Simulation summary

formula, symmetry, system, method, remark, result
BaCa2Bi2, P-3m1, -, r2SCAN, -, elastic Debye temperature 175.2 K
LaZnCu4, F-43m, -, r2SCAN, -, "density of states within about 0.2 eV of the Fermi level 0.470 states/eV per atom; Drude plasma energy (mean over directions) 4.336 eV; resistivity times mean free path, ρλ (mean over directions) 12.74 10⁻¹⁶ Ω m²"
HfRuIrAl, F-43m, -, r2SCAN, -, lowest optical phonon at the zone centre (negative if imaginary) 175.9 cm⁻¹
ordered Mg2Si0.5Ge0.5O4, I-4, -, r2SCAN, -, static permittivity 9
CsRbPdF4, Pmmm, -, HSE06, without LO-TO splitting, top optical phonon 515 cm⁻¹
Ga2ZnGeO6, R3, -, r²SCAN+D3(BJ)-ATM, -, mean electron mass 0.25 electron masses
Rb2AuCl, R-3m, -, PBEsol, -, static permittivity 6
ZnSn, Pm-3m, -, vdW-DF3-opt2, -, volume 22 Å³ per atom
Be2HgSSe2, Cmc21, -, vdW-DF3-opt2, -, mean electron mass 0.24 electron masses
HfTiMoCu, P4mm, -, PBEsol, -, elastic Debye temperature 306.0 K
CrMo4, R-3m, -, HSE06, -, density of states within about 0.2 eV of the Fermi level 0.466 states/eV per atom; shear modulus (Hill average) 136.6 GPa; Young's modulus (Hill average) 353.2 GPa; elastic constant C11 457.1 GPa; elastic constant C12 181.1 GPa; elastic constant C13 210.2 GPa
MgLaCuP2, P3m1, ε_biax = -1.6% in the (11-20) plane, r²SCAN+SOC, -, "energy relative to the unstrained cell 5.542 meV/atom; mean in-plane stress, positive in tension -2.754 GPa"
Li4CaBi2, R-3m, in the Li4CaSb2 lattice, PBEsol, -, lowest optical phonon at the zone centre (negative if imaginary) 53.97 cm⁻¹
Sr2IrGa, R3m, -, r²SCAN+SOC, -, volume 33 Å³ per atom
Ti3SeS5, P31m, -, rVV10, -, calculated band gap 0.0 eV
LiAgAl2Se4, I-42m, -, r2SCAN, -, energy of formation -1.0 eV per atom
cristobalite-type BPO4, -, -, PET-OMAD-S (machine-learned potential), without LO-TO splitting, top optical phonon 1089 cm⁻¹
Ca2LaNbO6, R3, -, HSE06, -, calculated band gap 5.3 eV
La2Sc3P4As, Imm2, +0.8% biaxial strain in the (010) plane, CHGNet 0.3.0 (machine-learned potential), -, "energy relative to the unstrained cell 1.417 meV/atom; mean in-plane stress, positive in tension 1.207 GPa"
YTlS2, R-3m, -, PBEsol, -, lowest optical phonon at the zone centre (negative if imaginary) 50.02 cm⁻¹; mean electronic relative permittivity 7.607; long-wavelength refractive index (mean over directions) 2.758; birefringence (extraordinary less ordinary index) 0.135
In3AlAs4, Pm, -, HSE06, -, volume 27 Å³ per atom
ordered Ge0.4Sn0.6, R3m, ε_biax = +1.5% in the (0001) plane, r2SCAN, -, "energy relative to the unstrained cell 4.710 meV/atom; mean in-plane stress, positive in tension 1.630 GPa"
LiYTe2, I4_1/amd, -, r²SCAN+D3(BJ)-ATM, -, volume 29 Å³ per atom
Na2TlInI4, P2/m, -, r2SCAN, -, calculated band gap 2.7 eV